Computed values

MgCuAl (space group Imma)
functional: EAM (force field)
minimum optical phonon frequency ω_min at the Γ point (imaginary modes negative): 40.79 cm-1

YNi₂Al (space group P4/mmm)
functional: GGA-PBEsol
minimum optical phonon frequency ω_min at the Γ point (imaginary modes negative): 129.5 cm-1

Sr₃SSe₂ (space group P-3m1), +1% [1-100] uniaxial strain, lateral dimensions fixed
functional: GGA-PBEsol
minimum optical phonon frequency ω_min at the Γ point (imaginary modes negative): 78.00 cm-1

ScCoAl₅ (space group P4/mmm)
functional: GGA-PBEsol
minimum optical phonon frequency ω_min at the Γ point (imaginary modes negative): 178.9 cm-1
phonon-limited in-plane resistivity ρab at 300 K: 8.886 uOhm cm
c-axis resistivity due to electron-phonon scattering at 300 K: 19.70 uOhm cm
EPC constant λ: 0.201
mean free path of electrons at 300 K: 15.11 nm

TiMo₃Ga₂C₂ (space group P3m1)
functional: SevenNet-l3i5 (machine-learned potential)
minimum optical phonon frequency ω_min at the Γ point (imaginary modes negative): 60.15 cm-1

AsSI (space group P2₁/m)
functional: MACE-MPA-0+D3(BJ) (machine-learned potential)
minimum optical phonon frequency ω_min at the Γ point (imaginary modes negative): 56.97 cm-1

V₂BC (space group Amm2), with the lattice vectors of Ti₂BC
functional: HSE
minimum optical phonon frequency ω_min at the Γ point (imaginary modes negative): 185.3 cm-1

ordered Mg₀.₂Hg₀.₈S₀.₈Se₀.₂ (space group R3m), +1.6% (0001) biaxial strain
functional: r²SCAN
minimum optical phonon frequency ω_min at the Γ point (imaginary modes negative): 18.79 cm-1

HfSeH₂ (space group R3m), -2.25% (0001) biaxial strain
functional: vdW-DF3-opt1
minimum optical phonon frequency ω_min at the Γ point (imaginary modes negative): 175.0 cm-1

BaPdCdGa (space group R3m), -1% axial strain in the [0001] direction
functional: GGA-PBEsol
minimum optical phonon frequency ω_min at the Γ point (imaginary modes negative): 66.03 cm-1

ordered In₀.₂Ga₀.₈P₀.₈Sb₀.₂ (space group R3m), strained +2.25% in shear between [11-20] and [1-100]
functional: PET-MAD-S 1.6 (machine-learned potential)
minimum optical phonon frequency ω_min at the Γ point (imaginary modes negative): 37.14 cm-1

COS (space group R3m), at 4.5 GPa
functional: MACE-MPA-0+D3(BJ) (machine-learned potential)
minimum optical phonon frequency ω_min at the Γ point (imaginary modes negative): 98.29 cm-1

Sr2InO3Cl (space group P4/nmm)
functional: r²SCAN+D3(BJ)
minimum optical phonon frequency ω_min at the Γ point (imaginary modes negative): -52.18 cm-1
one-third of the trace of the high-frequency dielectric tensor: 3.571
n_avg (long-wavelength limit, mean over directions): 1.890
ne − no: -0.003

LuZr₃In₂ (space group P-3m1), with the lattice vectors of HfZr₃In₂
functional: GGA-PBEsol
minimum optical phonon frequency ω_min at the Γ point (imaginary modes negative): 65.86 cm-1

SrCu2SiS4 (space group I-42m), +3.6% biaxial strain in the (001) plane, other dimensions held
functional: GGA-PBEsol
minimum optical phonon frequency ω_min at the Γ point (imaginary modes negative): 31.93 cm-1

SrAuSn₂Si (space group I4mm)
functional: HSE
minimum optical phonon frequency ω_min at the Γ point (imaginary modes negative): 65.58 cm-1

Ti₂WIn (space group P4/mmm), +3% axial strain in the [110] direction
functional: HSE
minimum optical phonon frequency ω_min at the Γ point (imaginary modes negative): 111.2 cm-1

Al₂BAs₃ (space group P3m1), at 3 GPa
functional: r²SCAN
minimum optical phonon frequency ω_min at the Γ point (imaginary modes negative): 67.15 cm-1
direction-averaged lattice contribution to the thermal conductivity at 300 K: 42.08 W/m·K
κL (⊥ c, 300 K): 44.30 W/m·K
lattice thermal conductivity κL along c at 300 K: 37.65 W/m·K
Tr(κL)/3 at 300 K with zero isotopic mass variance: 42.34 W/m·K

InAlPAs (space group Pmm2), +3% biaxial strain in the (001) plane
functional: r²SCAN
minimum optical phonon frequency ω_min at the Γ point (imaginary modes negative): 88.85 cm-1
direction-averaged lattice contribution to the thermal conductivity at 300 K: 28.50 W/m·K
Tr(κL)/3 at 300 K with zero isotopic mass variance: 28.58 W/m·K

cubic WO₃, strained +6.75% in shear between [001] and [110]
functional: DFT-LDA
minimum optical phonon frequency ω_min at the Γ point (imaginary modes negative): -264.6 cm-1

Ag2CdSnSe4 (space group I-42m)
functional: GGA-PBEsol
minimum optical phonon frequency ω_min at the Γ point (imaginary modes negative): 27.77 cm-1

CoZrF₆ (space group R-3)
functional: GGA-PBEsol
minimum optical phonon frequency ω_min at the Γ point (imaginary modes negative): 20.83 cm-1

Al2BP3 (space group I-4m2), +4.5% shear strain between [001] and [110]
functional: r²SCAN
minimum optical phonon frequency ω_min at the Γ point (imaginary modes negative): 135.2 cm-1
direction-averaged lattice contribution to the thermal conductivity at 300 K: 44.53 W/m·K
κL (⊥ c, 300 K): 47.72 W/m·K
Tr(κL)/3 at 300 K with zero isotopic mass variance: 44.91 W/m·K

InGa₅As₆ (space group P3m1)
functional: MACE-MPA-0+D3(BJ) (machine-learned potential)
minimum optical phonon frequency ω_min at the Γ point (imaginary modes negative): 32.35 cm-1

Cd₇S₅Se₂ (space group R3m)
functional: GGA-PBEsol
minimum optical phonon frequency ω_min at the Γ point (imaginary modes negative): 20.81 cm-1
direction-averaged lattice contribution to the thermal conductivity at 300 K: 6.652 W/m·K
κL (⊥ c, 300 K): 6.840 W/m·K
Tr(κL)/3 at 300 K with zero isotopic mass variance: 6.855 W/m·K

CsCaCO₃F (space group P-6m2)
functional: GGA-PBEsol
minimum optical phonon frequency ω_min at the Γ point (imaginary modes negative): -105.8 cm-1
one-third of the trace of the high-frequency dielectric tensor: 2.703
n_avg (long-wavelength limit, mean over directions): 1.644
ne − no: -0.119

Na3Au3H4F2 (space group Cm)
functional: PET-MAD-S 1.6 (machine-learned potential)
minimum optical phonon frequency ω_min at the Γ point (imaginary modes negative): 21.14 cm-1

Pb₂Sn₃HgS₆ (space group Cm)
functional: GGA-PBEsol
minimum optical phonon frequency ω_min at the Γ point (imaginary modes negative): 29.64 cm-1

In₂TeSSe (space group Cc)
functional: SevenNet-l3i5 (machine-learned potential)
minimum optical phonon frequency ω_min at the Γ point (imaginary modes negative): 30.14 cm-1

BaHfSe3 (space group P-1)
functional: PET-MAD-S 1.6 (machine-learned potential)
minimum optical phonon frequency ω_min at the Γ point (imaginary modes negative): 30.71 cm-1

FeCo₂Ga (space group Fm-3m)
functional: GGA-PBEsol
minimum optical phonon frequency ω_min at the Γ point (imaginary modes negative): 220.0 cm-1

Ti₂Ru₅Ir (space group Amm2)
functional: GGA-PBEsol
minimum optical phonon frequency ω_min at the Γ point (imaginary modes negative): 108.0 cm-1
EPC constant λ: 1.013
mean free path of electrons at 300 K: 1.877 nm